r²SCAN predicts that Pt3AuB (space group P-62m) has a net transport spin polarization along the majority-spin direction of 0.0 %, a lowest intraband plasma frequency over all polarization directions of 4.55 eV, an ω_p (maximum over directions) of 6.92 eV, a ρ × λ of 11.7 10⁻¹⁶ Ω m², a ρ_0λ along the optimal transport axis of 7.2 10⁻¹⁶ Ω m² and a ρλ along the worst axis of 16.8 10⁻¹⁶ Ω m².
r2SCAN+rVV10 gives Th2Pd2P (space group I4/mmm) a net transport spin polarization along the majority-spin direction of 0.0 %, a Fermi velocity (RMS average) of 4.91 10⁵ m/s, a lowest intraband plasma frequency over all polarization directions of 1.30 eV, a ρ × λ of 21.4 10⁻¹⁶ Ω m², a ρ_0λ along the optimal transport axis of 15.2 10⁻¹⁶ Ω m² and a ρλ along the worst axis of 124.8 10⁻¹⁶ Ω m².
r2SCAN+rVV10 gives Ca2Si2I (space group P6_3/mmc) a net transport spin polarization along the majority-spin direction of 0.0 %, a Fermi velocity (RMS average) of 6.83 10⁵ m/s, a lowest intraband plasma frequency over all polarization directions of 0.97 eV, a ρ × λ of 22.4 10⁻¹⁶ Ω m², a ρ_0λ along the optimal transport axis of 15.6 10⁻¹⁶ Ω m² and a ρλ along the worst axis of 180.6 10⁻¹⁶ Ω m².
r2SCAN+rVV10 predicts that MoSn5Se2 (space group P-3m1) has a net transport spin polarization along the majority-spin direction of 0.0 %, a Fermi velocity (RMS average) of 10.60 10⁵ m/s, a lowest intraband plasma frequency over all polarization directions of 0.43 eV, a ρ × λ of 14.6 10⁻¹⁶ Ω m², a ρ_0λ along the optimal transport axis of 9.8 10⁻¹⁶ Ω m² and an ω_p (maximum over directions) of 7.76 eV.